ordered InSe0.5S0.5 [P63mc, no. 186], nanosheet, 4-layer-thick film by DFT (LDA) => EA 4.96 eV
ordered GaTe0.5Se0.5, neutral tellurium vacancy in a sheet, 32-atom host supercell by DFT-r2SCAN => EA 4.20 eV